Within r²SCAN+rVV10, Pt(110) + 13.8 Cl/nm² (adsorbed on the bare surface) (in-plane supercell area: 0.87 nm2) (remark: a rebuilt layer, which a real surface needn't reach; from a provisional projection; its electronic state is in doubt; r2SCAN+rVV10's magnetism here may be an artefact) is found to have a mean ICOHP of the intact Pt–Pt back bonds before modification, for surface Pt bonded to 1 Cl of the added atoms of -1.16 eV and a bond-averaged ICOHP for intact back bonds from surface Pt with 1 added Cl to neighboring Pt, after modification of -1.11 eV.